Computed values

Compound & Functional & Remark & Result \\
\hline
a-Ge–Te–Se–S (44 at.% Ge, 24 at.% Te, 14 at.% Se and 18 at.% S) & r2SCAN+rVV10 & a learned potential made the glass & density 4.674 g/cm³; Young's modulus 28.1 GPa; mean coordination 2.85; mean bond length 2.499 Å; formation energy -0.0883 eV/atom \\
a-Si–Se (35 at.% Si and 65 at.% Se) & r2SCAN+rVV10 & a learned potential made the glass & density 3.271 g/cm³; Young's modulus 15.0 GPa; mean coordination 2.70; mean bond length 2.295 Å; formation energy -0.376 eV/atom \\
a-Ge–Sb–Te–Se (44 at.% Ge, 14 at.% Sb, 31 at.% Te and 11 at.% Se) & r2SCAN+rVV10 & a learned potential made the glass & density 5.467 g/cm³; Young's modulus 31.8 GPa; mean coordination 3.09; mean bond length 2.655 Å; formation energy 0.0447 eV/atom \\
a-SiPMgO$_x$ (Si:P:Mg = 71:15:14) & r2SCAN+rVV10 & a learned potential made the glass & density 2.424 g/cm³; Young's modulus 66.4 GPa; mean coordination of the cations 4.08; mean bond length 1.670 Å; formation energy -2.86 eV/atom \\
amorphous silicon aluminum oxide (Al/(Si+Al) = 0.2) & r2SCAN+rVV10 & a learned potential made the glass & density 2.306 g/cm³; Young's modulus 72.5 GPa; mean coordination of the cations 4.06; mean bond length 1.650 Å; formation energy -3.00 eV/atom \\
a-SnGaGeO$_x$ (Sn:Ga:Ge = 61:32:7) & r2SCAN+rVV10 & a learned potential made the glass & density 6.151 g/cm³; Young's modulus 126 GPa; mean coordination of the cations 5.45; mean bond length 2.009 Å; formation energy -1.80 eV/atom \\
amorphous boron aluminum yttrium oxide (Al/(B+Al+Y) = 0.32, Y/(B+Al+Y) = 0.23) & r2SCAN+rVV10 & a learned potential made the glass & density 3.288 g/cm³; Young's modulus 86.8 GPa; mean coordination of the cations 4.44; mean bond length 1.867 Å; formation energy -3.08 eV/atom \\
a-Ge–Si–Te–Se (5 at.% Ge, 6 at.% Si, 31 at.% Te and 58 at.% Se) & r2SCAN+rVV10 & a learned potential made the glass & density 4.669 g/cm³; Young's modulus 14.9 GPa; mean coordination 2.29; mean bond length 2.485 Å; formation energy -0.0399 eV/atom \\
a-Fe–Co–Si–B (34 at.% Fe, 23 at.% Co, 15 at.% Si and 28 at.% B) & r²SCAN & a learned potential made the glass & density 6.864 g/cm³; mean coordination 11.6; mean bond length 2.377 Å; formation energy -0.0698 eV/atom \\
a-TiAlHfO$_x$ (Ti:Al:Hf = 41:40:19) & r2SCAN+rVV10 & a learned potential made the glass & density 4.884 g/cm³; Young's modulus 144 GPa; mean coordination of the cations 5.43; mean bond length 1.934 Å; formation energy -3.35 eV/atom \\
a-SiBAlO$_x$ (Si:B:Al = 58:32:10) & r2SCAN+rVV10 & a learned potential made the glass & density 2.166 g/cm³; Young's modulus 50.3 GPa; mean coordination of the cations 3.67; mean bond length 1.566 Å; formation energy -2.83 eV/atom \\
a-Si-Al-Y-O-N (cation ratio Si:Al:Y = 70:23:7, N/(N+O) = 0.65) & r2SCAN+rVV10 & a learned potential made the glass & density 3.153 g/cm³; Young's modulus 189 GPa; mean coordination of the cations 4.22; mean bond length 1.819 Å; formation energy -1.81 eV/atom \\
a-LaNbO$_x$ (La:Nb = 51:49) & r2SCAN+rVV10 & a learned potential made the glass & density 5.559 g/cm³; Young's modulus 75.4 GPa; mean coordination of the cations 6.59; mean bond length 2.279 Å; formation energy -3.37 eV/atom \\
a-TiNbBiTeO$_x$ (Ti:Nb:Bi:Te = 40:11:8:41) & r2SCAN+rVV10 & a learned potential made the glass & density 5.048 g/cm³; Young's modulus 64.0 GPa; mean coordination of the cations 4.91; mean bond length 1.979 Å; formation energy -2.22 eV/atom \\
a-AlHfTiO$_x$ (Al:Hf:Ti = 56:39:5) & r2SCAN+rVV10 & a learned potential made the glass & density 6.114 g/cm³; Young's modulus 152 GPa; mean coordination of the cations 5.35; mean bond length 1.954 Å; formation energy -3.43 eV/atom \\
a-Si-Al-O-N (cation ratio Si:Al = 58:42, N/(N+O) = 0.18) & r2SCAN+rVV10 & a learned potential made the glass & density 2.734 g/cm³; Young's modulus 128 GPa; mean coordination of the cations 4.12; mean bond length 1.724 Å; formation energy -2.66 eV/atom \\
a-As–Sb–Te–Se (39 at.% As, 20 at.% Sb, 16.4 at.% Te and 24.6 at.% Se) & a learned potential & - & density 5.094 g/cm³; number density 32.66 atoms/nm³; mean coordination 2.741 \\
amorphous indium silicon oxide (Si/(In+Si) = 0.24) & r2SCAN+rVV10 & a learned potential made the glass & density 5.857 g/cm³; Young's modulus 97.4 GPa; mean coordination of the cations 5.27; mean bond length 2.059 Å; formation energy -2.10 eV/atom \\
amorphous Ni54N27Zr19 & r²SCAN & a learned potential made the glass & density 7.423 g/cm³; mean coordination 9.60; mean bond length 2.478 Å; formation energy -0.494 eV/atom \\
a-ZrAlTaO$_x$ (Zr:Al:Ta = 69:18:13) & r2SCAN+rVV10 & a learned potential made the glass & density 5.618 g/cm³; Young's modulus 134 GPa; mean coordination of the cations 6.16; mean bond length 2.077 Å; formation energy -3.50 eV/atom \\
amorphous Zr72La28 oxide & r2SCAN+rVV10 & a learned potential made the glass & density 5.696 g/cm³; Young's modulus 113 GPa; mean coordination of the cations 6.59; mean bond length 2.247 Å; formation energy -3.70 eV/atom \\
Zr–Ni metallic glass (67 at.% Zr and 33 at.% Ni) & r²SCAN & a learned potential made the glass & density 7.103 g/cm³; mean coordination 12.3; mean bond length 2.998 Å; formation energy -0.183 eV/atom \\
a-ZnGaGeO$_x$ (Zn:Ga:Ge = 65:20:15) & r2SCAN+rVV10 & a learned potential made the glass & density 5.298 g/cm³; Young's modulus 91.3 GPa; mean coordination of the cations 4.30; mean bond length 1.936 Å; formation energy -1.71 eV/atom \\
Fe–Co–B metallic glass (40 at.% Fe, 39 at.% Co and 21 at.% B) & r²SCAN & a learned potential made the glass & density 7.790 g/cm³; mean coordination 12.2; mean bond length 2.436 Å; formation energy 0.00922 eV/atom \\